With r2SCAN+rVV10, we obtain for a single S adatom on the Os(0001) surface a distance to the nearest Os atom (at the easiest hop's saddle) of 2.29 Å, a height above the clean surface's outermost atom (at the easiest hop's saddle) of 1.85 Å, a Bader charge (at the easiest hop's saddle) of -0.46 e and a magnitude of its Hirshfeld spin moment (at the easiest hop's saddle) of 0.00 μB.